First-principles data

formula, case, theory, result
gaseous TiMe(NMe2)3, -, PBE0-D3(BJ), dipole moment 1.37 D; orbital energy of the HOMO -6.16 eV; calculated HOMO–LUMO gap 5.76 eV; E_ZPE 733.6 kJ mol⁻¹; entropy at 298 K and standard pressure 555 J/(mol K); harmonic wavenumber of the most intense infrared absorption 2973 1/cm
gaseous Hf(NHSi(NH2)3)I3, -, ωB97X-D3(BJ), dipole moment 6.85 D
gaseous OsOF3, name: trifluorooxoosmium, ωB97M-V without VV10//ωB97X-D3(BJ), dipole moment 1.14 D
gaseous As(SiH3)3, -, PBE0-D3(BJ), dipole moment 0.21 D; orbital energy of the HOMO -7.46 eV; calculated HOMO–LUMO gap 6.90 eV; E_ZPE 198.8 kJ mol⁻¹; entropy at 298 K and standard pressure 400 J/(mol K); harmonic wavenumber of the most intense infrared absorption 866 1/cm
"Ga–Sn pair (neutral atoms, isolated)", "positive sign corresponds to δ+ on Sn, lowest electronic state obtained", scalar-relativistic r²SCAN, dipole moment with the atoms 1.3 Å apart -0.04 D; dipole moment with the atoms 1.4 Å apart -0.11 D; dipole moment with the atoms 1.5 Å apart -0.19 D; dipole moment with the atoms 1.6 Å apart -0.26 D; dipole moment with the atoms 1.8 Å apart -0.39 D; dipole moment with the atoms 2 Å apart -0.50 D
gaseous HfF4(NH3), -, PBE0-D3(BJ), dipole moment 5.55 D; orbital energy of the HOMO -10.34 eV; calculated HOMO–LUMO gap 9.41 eV; E_ZPE 121.9 kJ mol⁻¹; entropy at 298 K and standard pressure 393 J/(mol K); harmonic wavenumber of the most intense infrared absorption 629 1/cm
"La–Bi pair (neutral atoms, isolated)", "positive sign corresponds to δ+ on Bi, lowest electronic state obtained", scalar-relativistic r²SCAN, dipole moment with the atoms 1.5 Å apart -4.90 D; dipole moment with the atoms 1.6 Å apart -1.69 D; dipole moment with the atoms 1.8 Å apart -2.45 D; dipole moment with the atoms 2 Å apart -2.18 D; dipole moment with the atoms 2.2 Å apart -3.05 D; dipole moment with the atoms 2.4 Å apart -5.90 D
gaseous WH2CpCl, -, ωB97X-D3(BJ), dipole moment 3.14 D